Calculated properties

We ran MS2 on SrCaO4 (P2/c) (remark: doubtful: it includes the strain energy of another functional's geometry) and found that its SrO2–CaO2 mixing energy (C2/c endmembers as reference) is 15.21 meV/atom.